Relaxed structures from a DFT study of a free-standing 0.42 nm diameter [110] nanowire of Mo (Im-3m); 4 atoms per repeat

They can include metastable forms, forms that only their symmetry keeps from distorting, and reference structures, such as a clean host or a free molecule. Many lattices were held, and may come from another functional.

A wire (4 Mo atoms), relaxed in PBEsol:
4
Lattice="4.4605 0 0 0 13.7 0 0 -6.85 11.8645" pbc="T F F"
Mo 2.23 2.663 5.17
Mo 0 4.187 5.17
Mo 0 2.663 6.694
Mo 2.23 4.187 6.694

A wire (4 Mo atoms), relaxed in r2SCAN:
4
Lattice="4.4605 0 0 0 13.7 0 0 -6.85 11.8645" pbc="T F F"
Mo 2.23 2.652 5.16
Mo 0 4.198 5.16
Mo 0 2.652 6.705
Mo 2.23 4.197 6.705
